Computed values

Compound	Symmetry	Case	Theory	Remark	Result	lab value
cubic SrRuO3	-	-	optB88-vdW	-	electronic DOS in a window of about ±0.2 eV centered on the Fermi energy 0.548 states/eV per atom; spin polarisation in the vicinity of the Fermi level 3.04 %; maximum local spin moment 1.072 Bohr magnetons	SrRuO3 (perovskite, Pnma): ordered moment = 1.4 μB (for Ru, neutron diffraction)
V3S4Se2	P-3m1, No. 164	uniaxial ε_[11-20] = +1.5%, ε_⊥ = 0	PBE+D3(BJ)	doubtful	electronic DOS in a window of about ±0.2 eV centered on the Fermi energy 0.633 states/eV per atom	-
RuNi3Ge3Si	Pm	+2.4% biaxial strain in the (001) plane	DFT-PBEsol	-	electronic DOS in a window of about ±0.2 eV centered on the Fermi energy 0.337 states/eV per atom; strain energy 12.28 meV per atom; average in-plane stress (tensile positive) 6.108 GPa	-
L12 Pt3Zn	Pm-3m	-	rVV10	-	electronic DOS in a window of about ±0.2 eV centered on the Fermi energy 1.007 states/eV per atom	-
CdIn2GeO6	P-6m2, No. 187	-	DFT-PBEsol	-	electronic DOS in a window of about ±0.2 eV centered on the Fermi energy 0.084 states/eV per atom	-
Nb4CN3	P3m1, No. 156	biaxially strained by -0.75% in the (0001) plane	DFT-r2SCAN	-	electronic DOS in a window of about ±0.2 eV centered on the Fermi energy 0.333 states/eV per atom; strain energy 1.505 meV per atom; average in-plane stress (tensile positive) -2.333 GPa	-
HfTi2N3	Immm	-2.4% uniaxial strain along [100]	DFT-PBE	-	electronic DOS in a window of about ±0.2 eV centered on the Fermi energy 0.413 states/eV per atom; strain energy 7.957 meV per atom; uniaxial stress σ (positive in tension) -10.18 GPa	-
Fe4N	Pm-3m, No. 221	FM spin arrangement	DFT-PBEsol	-	electronic DOS in a window of about ±0.2 eV centered on the Fermi energy 1.210 states/eV per atom; spin polarisation in the vicinity of the Fermi level -36.52 %; maximum local spin moment 2.939 Bohr magnetons	Fe4N (γ' antiperovskite, Pm-3m): ordered moment = 2.98 μB (for Fe, corner site Fe I)
1T-LiTiS2	-	-	DFT-PBEsol	-	electronic DOS in a window of about ±0.2 eV centered on the Fermi energy 0.487 states/eV per atom; ⟨v_F⟩ 3.899 10⁵ m/s; intraband plasma frequency ω_p (isotropic average) 3.878 eV; Drude plasma frequency for light polarized in the basal plane 4.547 eV; free-carrier plasma energy in the c direction 1.941 eV; orientationally averaged ρλ figure of merit 14.26 10⁻¹⁶ Ω m²	-
MgCu2-type ZrV2	-	-	DFT-r2SCAN	-	electronic DOS in a window of about ±0.2 eV centered on the Fermi energy 2.070 states/eV per atom	-
V2Nb3CN4	Immm, No. 71	-	LAK	-	electronic DOS in a window of about ±0.2 eV centered on the Fermi energy 0.467 states/eV per atom	-
MoN	P63/mmc	+0.8% uniaxial strain along [0001]	DFT-PBEsol	-	electronic DOS in a window of about ±0.2 eV centered on the Fermi energy 0.380 states/eV per atom; strain energy 1.323 meV per atom; uniaxial stress σ (positive in tension) 5.663 GPa	-
Li2PbSi	P63/mmc, No. 194	at 2 GPa	PW91	doubtful	electronic DOS in a window of about ±0.2 eV centered on the Fermi energy 0.353 states/eV per atom	-
HgCePd	P-62m, No. 189	-	DFT-r2SCAN	-	electronic DOS in a window of about ±0.2 eV centered on the Fermi energy 1.302 states/eV per atom; spin polarisation in the vicinity of the Fermi level 42.08 %; maximum local spin moment 0.861 Bohr magnetons	-
In3NPAs	P3m1, No. 156	-	LAK	-	electronic DOS in a window of about ±0.2 eV centered on the Fermi energy 0.093 states/eV per atom	-
hexagonal close-packed Ru	-	-	MS2	-	electronic DOS in a window of about ±0.2 eV centered on the Fermi energy 0.754 states/eV per atom; ⟨v_F⟩ 7.032 10⁵ m/s	-